amorphous HfO2 with 6.7 OH/nm², reaction O-[C3H9Si]* + GaCl3 → O-GaCl2* + [C3H9Si]Cl at a full inhibitor layer of (dimethylamino)trimethylsilane (bound by SiMe3(NMe2) + H* → SiC3H9* + C2H7N; 2.5 per nm²), 1.19 nm² surface unit cell, gas-phase pressure of 10 Pa by transition-state theory on rev-vdW-DF2//r2SCAN+rVV10 (remark: not checked against measurements; one patch of a glass that a learned potential made; with estimated vibrations) → log10 of the surface reaction rate constant relative to the adsorbed state, k in s⁻¹, T = 250 °C -4.6
amorphous SiO2 with 4.1 OH/nm², reaction O-H* + MoO2Cl2 → O-MoO2Cl* + HCl at a full inhibitor layer of phenylphosphonic acid (bound by PhPO3H2 + OH* → PC6H6O3* + H2O; 3.4 per nm²), less one molecule per cell,, 1.45 nm² surface unit cell, gas-phase pressure of 10 Pa by transition-state theory on optB88-vdW//r2SCAN+rVV10 (remark: not checked against measurements; one patch of a glass that a learned potential made; the slab has a lower form; with estimated vibrations) → log10 of the surface reaction rate constant relative to the adsorbed state, k in s⁻¹, T = 400 °C 2.0